First-principles data

mBJ gives Ba$_{2}$LaTaO$_{6}$ [Pmm2] (at 2 GPa) (remark: doubtful) a hole mass (harmonic mean over directions) of 3.056 m_e.